Calculated properties

A complex of a Fe atom occupying a Ga lattice site and a Ge atom occupying a Ga lattice site (Fe_Ga–Ge_Ga) in wurtzite GaN (charge 0, spin 2, about C1 symmetry, nucleus: Ga with 4 N at 1.90 to 2.00 Å, 3.17 Å from the atom with the most spin) was studied in r²SCAN on HSE06 geometries (remark: the sign means little, as η is near 1), where its ⁶⁹Ga quadrupole coupling constant equals 17.2 MHz.

A K atom occupying a Ga lattice site (K_Ga) in monoclinic Ga₂O₃ (charge -1, spin 1/2, on the Ga site with 6 O at a mean 2.00 Å, about C1 symmetry, nucleus: Ga with 6 O at 1.95 to 2.08 Å, 2.08 Å from the atom with the most spin) was studied in PBEsol on HSE06 geometries (remark: this charge is never the stable one), where its ⁶⁹Ga quadrupole coupling constant equals -16.4 MHz and its local spin population from Voronoi analysis equals -0.003 electrons.